Calculated properties

* SrAg2Si2 (I4/mmm, No. 139), r2SCAN structure: HSE06 + Boltzmann transport with a constant mean free path (remark: the same calculation in r2SCAN missed its lab check) apparent carrier density from the size of the mean Hall coefficient at 295 K 13.8 ×10²² cm⁻³, Hall mobility at 295 K per nm of mean free path 0.292 cm²/(V s)